Calculated properties

Formula & Symmetry & System & Method & Remark & Result \\
\hline
Mg4La2PtPd & Amm2 & (010) surface, 6.4 Å film & DFT-PBEsol & - & electronic density of states near the Fermi level (within about 0.2 eV) 0.720 states/eV per atom \\
ScSiTi & - & (001) slab, ca. 7 Å thick, in the ordered crystal's own setting & DFT (LDA) & - & electronic density of states near the Fermi level (within about 0.2 eV) 0.806 states/eV per atom \\
Ga5Ir6Ni & - & (001) slab, film thickness ~13 Å, {110}-oriented with respect to the parent cubic axes, Cd in place of the outermost Ga & DFT (LDA) & - & electronic density of states near the Fermi level (within about 0.2 eV) 0.752 states/eV per atom; largest atomic spin magnetic moment 0.001 Bohr magnetons \\
tetragonal CuGaY2 & P4/mmm & - & mBEEF & - & electronic density of states near the Fermi level (within about 0.2 eV) 0.623 states/eV per atom; average band velocity magnitude at E_F 3.992 10⁵ m/s \\
hexagonal AsBNb2 & P6_3/mmc & (11-20) surface, d_slab = 6.7 Å & DFT-PBEsol & - & electronic density of states near the Fermi level (within about 0.2 eV) 0.631 states/eV per atom \\
tetragonal Zn3Zr2 & P4/mbm & (100) surface, d_slab = 6.5 Å & DFT-HSE06 & - & electronic density of states near the Fermi level (within about 0.2 eV) 0.370 states/eV per atom \\
CrTi2ZrN4 & R3m & (11-20) surface, 7.6 Å film & DFT-PBEsol & - & electronic density of states near the Fermi level (within about 0.2 eV) 0.474 states/eV per atom; spin polarization around the Fermi energy 2.67 % \\
hexagonal CaMg3 & P6_3/mmc & (0001) surface, d_slab = 10.6 Å & TM & doubtful & electronic density of states near the Fermi level (within about 0.2 eV) 0.617 states/eV per atom \\
orthorhombic Hf2NbO8Ta & Cmm2 & (100) surface, d_slab = 10.2 Å & DFT-HSE06 & doubtful: a label or description may not fit the structure that was computed & electronic density of states near the Fermi level (within about 0.2 eV) 0.183 states/eV per atom \\
AgZnGa & - & (11-20) film, about 9 Å thick & DFT-PBEsol & doubtful & electronic density of states near the Fermi level (within about 0.2 eV) 0.318 states/eV per atom \\
AsNbP2Ta2 & - & (010) slab, film thickness ca. 15 Å, Miller–Bravais indices {10-10} in the hexagonal parent, W substitution at the outermost Ta positions & DFT-HSE06 & - & electronic density of states near the Fermi level (within about 0.2 eV) 0.359 states/eV per atom \\
hexagonal Cu2SnZr & P6_3/mmc & - & DFT-PBEsol & - & electronic density of states near the Fermi level (within about 0.2 eV) 0.248 states/eV per atom; G_Hill 53.50 GPa; isotropic Young's modulus in the Voigt–Reuss–Hill (VRH) scheme 141.4 GPa; c11 209.3 GPa; c12 131.2 GPa; c13 82.37 GPa \\